tetragonal NdMgSnSb [P4/nmm], (102) surface by PET-MAD, on structures that it relaxed and DFT didn't (remark: on (102), nearest to Nd and Sn) -> ΔE‡(NH3* dissociation, MLIP//MLIP) 0.78 eV, transition-state energy ETS for dissociative adsorption of NH3 (ML force field for both relaxation and energies) -0.47 eV, MLIP energy of adjacent coadsorbed NH3 fragments (MLIP-relaxed structures) -1.76 eV